Calculated properties

gaseous YCp2Br⁻, doublet, anion of: bromobis(cyclopentadienyl)yttrium by ωB97X-D3(BJ) → Hirshfeld charge of the yttrium atom 0.29 e, net Hirshfeld charge per cyclopentadienyl (Cp) ligand -0.44 e, Hirshfeld charge of the bromine atom -0.42 e, Y Hirshfeld spin population 0.67, Hirshfeld spin population on each cyclopentadienyl ligand 0.16, Br Hirshfeld spin population 0.02